First-principles data

platinum silicide Pt2Si in I4/mmm | RPBE on rescaled r2SCAN geometries (remark: not checked against measurements) | bulk ballistic conductance per unit area along [010] at room temperature: 0.489 ×10¹⁵ S/m²
Al3Hf in I4/mmm, D022 structure | PBEsol + non-self-consistent spin-orbit coupling on rescaled r2SCAN geometries (remark: not checked against measurements) | bulk ballistic conductance per unit area along [100] at room temperature: 0.514 ×10¹⁵ S/m²
Al3Ir in P63/mmc | PBEsol + non-self-consistent spin-orbit coupling on rescaled r2SCAN geometries (remark: not checked against measurements) | bulk ballistic conductance per unit area along [1-210] at room temperature: 0.267 ×10¹⁵ S/m²
Pt2Al3 intermetallic in P-3m1 | r²SCAN (remark: not checked against measurements) | bulk ballistic conductance per unit area along [10-10] at room temperature: 0.483 ×10¹⁵ S/m²
hafnium nitride HfN in Fm-3m | r²SCAN (remark: not checked against measurements) | bulk ballistic conductance per unit area along [011] at room temperature: 1.15 ×10¹⁵ S/m²